Ga4Sb2O9 [Pbam, no. 55]
functional: HSE06 hybrid DFT
computed least direct gap: 4.12 eV
computed band gap with spin-orbit coupling: 4.04 eV

KNaCuNbOTe3 [P21/c], Sb on Te's site
functional: the study of a defect (r2SCAN, against HSE06's band edges, with one trapped carrier's self-interaction removed)
dopant's formation energy in mid-gap: 1.35 eV

(111) ErCu4Ag surface [F-43m, no. 216]
functional: r2SCAN meta-GGA
adsorption energy of whole CH4 in r2SCAN: -0.20 eV

KZnBe3AsTe3 [P3m1, no. 156]
functional: r2SCAN meta-GGA
shear modulus: 31 GPa
Young's modulus: 76 GPa

(221) antiperovskite Ba3PbN surface
functional: r2SCAN meta-GGA
surface energy: 0.4 J/m2

Mg3NiO4 [Pm-3m, no. 221]
functional: PET-OMat corrected by r2SCAN+U, by classical dynamics
remark: an upper limit
log10 of O's tracer diffusion coefficient (or its upper limit) at 1200 K with 2% of its sites empty, in dynamics under a potential corrected by DFT: -8.31 cm²/s
log ionic conductivity of O (or its upper limit) at 1200 K with 2% of its sites empty: -2.82 log₁₀ of S/cm

Zr7RhInAl [P4/mmm]
functional: r2SCAN meta-GGA
net magnetic moment: 0.0 μB/atom

Mg3CdIn8S16 [P2/m]
functional: r2SCAN+rVV10
bulk modulus: 77 GPa

Co2GeSe [Pmc21]
functional: r2SCAN+rVV10
formation energy: -0.1 eV/atom

rhombohedral BiAlO3
functional: DFT (PBEsol)
formation energy: -2.2 eV/atom

Ni2Pt3 [P-1, no. 2]
functional: r2SCAN meta-GGA
formation energy: -0.1 eV/atom

Ba2NbO4 [I4/mmm, no. 139]
functional: r2SCAN+rVV10
largest atomic moment: 0.26 μB
magnetisation: 0.00 T
size of the spin polarisation at Fermi level: 0.00 %
lead of parallel spins over the best other order: -10 meV per magnetic atom